First-principles data

At the PBE0-D3(BJ)//ωB97X-D3(BJ) level, the gas-phase dissociation GaH2Me → GaHMe + H (remark: not checked against measurements) shows a bond dissociation energy at 0 K of 3.28 eV.
At the ωB97M-V//ωB97X-D3(BJ) level, the gas-phase dissociation GaMe2(nBu) → GaMe(nBu) + CH3 (remark: not checked against measurements) shows a bond dissociation energy at 0 K of 3.25 eV.
At the PBE0-D3(BJ)//ωB97X-D3(BJ) level, the gas-phase dissociation AlMe2(OEt) → AlMe2 + OEt (remark: not checked against measurements; a structure keeps a stray imaginary mode) shows a bond dissociation energy at 0 K of 4.68 eV.
According to PBE0-D3(BJ)//ωB97X-D3(BJ), the gas-phase dissociation SnH3Et → SnH3 + C2H5 (remark: not checked against measurements) has a bond dissociation energy at 0 K of 2.63 eV.
According to B2GP-PLYP-D3(BJ)//ωB97X-D3(BJ), the gas-phase dissociation BH2(AsH3) → BH2 + AsH3 (remark: not checked against measurements; the neutral has a lower form) has a bond dissociation energy at 0 K of 1.02 eV.
At the r2SCAN-D4//ωB97X-D3(BJ) level, the gas-phase dissociation Hf(NMe2)2(OH) → Hf(NMe2)(OH) + NMe2 (remark: not checked against measurements) shows a bond dissociation energy at 0 K of 4.00 eV.
According to ωB97M-V//ωB97X-D3(BJ), the gas-phase dissociation SnMe3(CH2tBu) → SnMe3 + CH2tBu (remark: not checked against measurements) has a bond dissociation energy at 0 K of 2.91 eV.
At the PBE0-D3(BJ)//ωB97X-D3(BJ) level, the gas-phase dissociation InMe2(OH) → InMe2 + OH (remark: not checked against measurements) shows a bond dissociation energy at 0 K of 3.83 eV.
According to B2GP-PLYP-D3(BJ)//ωB97X-D3(BJ), the gas-phase dissociation Me2S → CH3SCH2 + H (parent molecule: dimethyl sulfide) (remark: not checked against measurements) has a bond dissociation energy at 0 K of 3.88 eV.
At the PBE0-D3(BJ)//ωB97X-D3(BJ) level, the gas-phase dissociation Ti(NEtMe) → Ti + NEtMe (remark: not checked against measurements; a ground state's spin is unsure) shows a bond dissociation energy at 0 K of 3.08 eV.
At the PBE0-D3(BJ)//ωB97X-D3(BJ) level, the gas-phase dissociation EtCHO → CH2CH2CHO + H (parent molecule: propanal) (remark: not checked against measurements) shows a bond dissociation energy at 0 K of 4.15 eV.
According to CCSD(T)//ωB97X-D3(BJ), the unimolecular decomposition of WHF(g) to WH(g) and F(g) (remark: not checked against measurements) has a bond dissociation energy at 0 K of 5.59 eV.
At the r2SCAN-D4//ωB97X-D3(BJ) level, the gas-phase dissociation tBuF → CH3CFCH3 + CH3 (parent molecule: tert-butyl fluoride) (remark: not checked against measurements) shows a bond dissociation energy at 0 K of 3.41 eV.
According to PBE0-D3(BJ)//ωB97X-D3(BJ), the gas-phase dissociation Ir(Me-amd)(cod) → Ir(cod) + Me-amd (Me-amd: N,N'-dimethylacetamidinato, cod: 1,5-cyclooctadiene) (remark: not checked against measurements) has a bond dissociation energy at 0 K of 4.72 eV.
According to PBE0-D3(BJ)//ωB97X-D3(BJ), the dissociation of gaseous GeH2(C2H4) into GeH2 and C2H4 (remark: not checked against measurements) has a bond dissociation energy at 0 K of 0.92 eV.
According to r2SCAN-D4//ωB97X-D3(BJ), the gas-phase dissociation MoCp2Cl → MoCpCl + Cp (remark: not checked against measurements) has a bond dissociation energy at 0 K of 3.42 eV.
At the B2GP-PLYP-D3(BJ)//ωB97X-D3(BJ) level, the gas-phase dissociation ZrHF2 → ZrHF + F (remark: not checked against measurements) shows a bond dissociation energy at 0 K of 6.97 eV.
According to B2GP-PLYP-D3(BJ)//ωB97X-D3(BJ), NH–NH bond cleavage in gas-phase N2H2 (parent molecule: diazene) (remark: not checked against measurements) has a bond dissociation energy at 0 K of 5.04 eV.
At the ωB97M-V//ωB97X-D3(BJ) level, the gas-phase dissociation SnMe2Et → SnMeEt + CH3 (remark: not checked against measurements) shows a bond dissociation energy at 0 K of 1.68 eV.
According to r2SCAN-D4//ωB97X-D3(BJ), the gas-phase dissociation tBuCOOH → CH3C(CH2)(CH3)C(O)OH + H (parent molecule: pivalic acid) (remark: not checked against measurements) has a bond dissociation energy at 0 K of 4.10 eV.
According to r2SCAN-D4//ωB97X-D3(BJ), the gas-phase dissociation TeHPh → TeH + Ph (remark: not checked against measurements) has a bond dissociation energy at 0 K of 2.45 eV.
According to CCSD(T)//ωB97X-D3(BJ), the gas-phase dissociation SnCl(OMe) → SnCl + OCH3 (remark: not checked against measurements) has a bond dissociation energy at 0 K of 3.53 eV.
According to ωB97M-V//ωB97X-D3(BJ), the gas-phase dissociation MoO(Me-amd) → Mo(Me-amd) + O (Me-amd: N,N'-dimethylacetamidinato) (remark: not checked against measurements) has a bond dissociation energy at 0 K of 7.07 eV.
At the ωB97M-V//ωB97X-D3(BJ) level, the gas-phase dissociation ZnMe(NSi2H6) → Zn(NSi2H6) + CH3 (remark: not checked against measurements) shows a bond dissociation energy at 0 K of 3.28 eV.